DFT results

Crystal  Space group  Theory  Result
LaGaO3  Imma  r2SCAN meta-GGA  optical permittivity ε_opt 4.65; frequency of the softest optical mode at the Brillouin-zone center 56 cm-1; highest Γ-point phonon frequency including LO–TO splitting 718 cm-1; mean wavenumber of the polar vibrational modes 182 cm-1
Os2BeSi  P4/mmm, No. 123  r2SCAN meta-GGA  formation energy from the elements -0.24 eV/atom
Hg2O  P-3m1, No. 164  r2SCAN+rVV10  mass per unit volume 13.66 g/cc; signed distance to the hull of all other phases (positive above) 81 meV per atom; E_coh 1.66 eV/atom; DOS at the Fermi level 0.12 per eV per atom
Cu2SiSe4  I-4  r2SCAN meta-GGA  magnetization M 0.00 Bohr magnetons per atom